According to DFT-r2SCAN, orthorhombic Mo2CoIr [Pmm2, No. 25] has an intraband plasma frequency of 4.74 eV, a r.m.s. Fermi speed of 3.97 ×10⁵ m/s, an electrical resistivity times electron MFP of 9.44 ×10⁻¹⁶ Ω m², a smallest intraband plasma frequency of 4.07 eV, a maximum plasma frequency of 5.12 eV and a figure of merit ρλ along the optimal transport axis of 8.11 ×10⁻¹⁶ Ω m².